{"compound": "Si (silicon)", "system": "B_{i}, charge 0, spin 1/2, about Cs symmetry, nucleus: Si with 4 Si at 2.34 to 2.35 Å, 3.48 Å from the atom with the most spin, mean of 2 alike", "method": "HSE", "remark": "this charge is never the stable one; the isotropic part lacks core polarization", "isotropic ²⁹Si hyperfine parameter A_iso [MHz]": -27.4, "²⁹Si anisotropic hyperfine parameter b (with A∥ = a + 2b) [MHz]": -3.32}
{"compound": "hydroxylated (101) face of α-cristobalite SiO2 with 4.9 OH nm⁻² present as single silanols", "system": "band of the O-H stretch of weakly hydrogen-bonded OH bonded to Si (2 modes per cell) at the reacting site before the step O-H* + HfCp(NMe2)3 → O-Hf(C5H5)(NMe2)2* + HNMe2, 1.6 nm² surface cell", "method": "GGA-PBEsol", "remark": "not checked against measurements", "surface-normal component of the infrared intensity per cell [km/mol]": 29}
{"compound": "RhAl", "space_group": "Pm-3m", "system": "randomly placed Cu atoms on Al sites, 6.1 per 100 lattice sites, or 12% of the Al sites, atoms at rest, averaged over directions", "method": "PBEsol + Kubo-Greenwood", "remark": "not checked against measurements; the extrapolation to zero broadening is over 20% unsure", "electrical resistivity in the T → 0 limit [μΩ-cm]": 34.2, "ρ_res/c (c = defect concentration) [μΩ cm per % of sites]": 5.6}
{"compound": "the gas-phase reaction Ru(tmm)(CO)2 + C6H5OH → RuH(OC6H5)(tmm)(CO)2", "system": "second reactant: a molecular model of a phenolic hydroxyl; surface modeled: an oxidised carbon mask, or a resist; tmm: trimethylenemethane", "method": "PW6B95-D3(BJ)//ωB97X-D3(BJ) (ωB97X-V for some structures)", "remark": "not checked against measurements; a species has a lower, rearranged form; a species is a high-lying triplet, not what would really form", "heat of reaction ΔH at 298 K [kJ/mol]": 158.3}
{"compound": "bond cleavage in P2* to give 2 P* at the PtSi(011) surface terminated by Si atoms (Miller indices for b < a < c)", "method": "rev-vdW-DF2", "r‡(P–P), breaking bond [Å]": 2.92, "abs(ν_imag) at the TS, rigid slab [1/cm]": 88, "transition-state net Bader charge of the adsorbate [e]": -0.62, "zero-point vibrational energy correction to the forward reaction barrier [eV]": -0.03}
{"compound": "wurtzite AlN", "space_group": "P63mc", "system": "Hf on Al's site", "method": "r²SCAN", "N_unpaired (q = +1)": 0.0, "N_unpaired (q = 0)": 1}
{"compound": "gaseous FeI", "method": "ωB97M(2)//PBE0-D3(BJ)", "remark": "a ground state's spin is unsure", "energy of the sextet relative to the quartet [kJ/mol]": 9.7}
{"compound": "clean TiN (100) facet", "system": "tetrakis(dimethylamido)hafnium adsorbed on a full inhibitor layer of bis(dimethylamino)dimethylsilane (bound by SiMe2(NMe2)2 → SiC4H12N* + C2H6N*; 1.1 per nm²), less one molecule per cell,, surface cell area 1.78 nm²", "method": "optB88-vdW//r2SCAN+rVV10", "remark": "not checked against measurements", "molecular adsorption energy (negative if bound) [eV]": -2.90}
{"compound": "YRhB4", "space_group": "Pbam, #55", "system": "DFT-r2SCAN optimised structure, c_0 < a_0 < b_0", "method": "r2SCAN + Boltzmann transport with a constant mean free path", "remark": "this method missed its lab check; the mean Hall coefficient's sign depends on the scattering that is assumed; the bands' parts of the mean Hall coefficient nearly cancel, so unequal scattering could change even its sign", "295 K ordinary Hall coeff. (low field, B along a, − for electrons, + for holes) [×10⁻¹⁰ m³/C]": -2.61, "low-field ordinary Hall constant at 295 K for a field applied along the b direction (positive if hole-like) [×10⁻¹⁰ m³/C]": 3.47, "initial slope dρ_H/dB of the ordinary Hall resistivity at 295 K for B ∥ c (negative if electron-like) [×10⁻¹⁰ m³/C]": -5.06, "directional mean of the ordinary Hall coefficient for ω_cτ ≪ 1 at 295 K (R_H < 0 for electrons) [×10⁻¹⁰ m³/C]": -1.40}
{"compound": "amorphous InGaZnO_x (In/Ga/Zn molar ratio 2/1/2)", "system": "In atom (bonded to 5 O; 3.82 Å from the defect) at interstitial H (charge -1; as H on metal; nearest metals Zn at 1.8 Å, In at 1.9 Å, Zn at 2.4 Å, In at 3.3 Å and Zn at 3.4 Å)", "method": "r²SCAN", "remark": "not checked against measurements; a learned potential made the glass; usually not the lowest form at this charge; without the cell's charged background, about 0.2 eV higher per unit of positive charge; with the core hole its sign may differ", "ΔE_B(In 1s, initial state) with respect to the pristine-film In average [eV]": -0.04, "defect-induced initial-state shift in the In 1s binding energy of the same atom [eV]": -0.01}
{"compound": "gas-phase dissociative ionization e⁻ + MoO2(NMe2)2 → MoO2(NMe2)⁺ + NMe2 + 2 e⁻", "method": "ωB97M-V//ωB97X-D3(BJ)", "remark": "not checked against measurements", "0 K thermochemical threshold energy [eV]": 11.34}
{"compound": "NaZnSb (sodium zinc antimonide)", "space_group": "P4/nmm, #129", "system": "r2SCAN-optimized geometry", "method": "LAK + Boltzmann transport with a constant relaxation time", "remark": "the same calculation in r2SCAN missed its lab check on Hall coefficients for a constant mean free path; its Fermi surface is small, so slight doping could change this greatly; it has a gap, or nearly one, in some functional, so may be no metal; so anisotropic that a polycrystal's value can lie far from the mean", "295 K ordinary Hall coeff. (low field, B along a, − for electrons, + for holes) [×10⁻¹⁰ m³/C]": 217, "initial slope dρ_H/dB of the ordinary Hall resistivity at 295 K for B ∥ c (negative if electron-like) [×10⁻¹⁰ m³/C]": -204, "directional mean of the ordinary Hall coefficient for ω_cτ ≪ 1 at 295 K (R_H < 0 for electrons) [×10⁻¹⁰ m³/C]": 76.7}